Computed values

With HSE06 on r²SCAN geometries, we obtain for an O atom (bonded to 1 In, 1 Ga and 2 Zn at 1.88 to 2.35 Å) in amorphous InGaZnO4 (defect-free, quenched sample 7) (remark: such values missed their lab check; a learned potential made the glass) a quadrupole coupling C_Q of ¹⁷O of 1.64 MHz.